{"formula": "Ba2Au2Sn", "sg": "C2/c", "xc": "PBEsol", "bulk modulus [GPa]": 47}
{"formula": "Sc5Ag4Si", "sg": "P4/mmm", "xc": "r²SCAN", "bulk modulus [GPa]": 90}